Computed values

r2SCAN + T-matrix predicts that Te on C's site in 3C-SiC (F-43m) (charge +2) (remark: not checked against measurements; the defect's scattering is probably a little low; a charged defect's resonance can depend on the cell's size) has a minimum resonant phonon-scattering frequency, sharp or broad, from the phase shifts δ(ω) of 4.2 THz.